crystal, symmetry, method, DD-r²SCANH Eg(min. direct) − Eg(fundamental) [eV]
monoclinic CuIn2AsS2, Cm, DD-r²SCANH with spin-orbit coupling, 0.00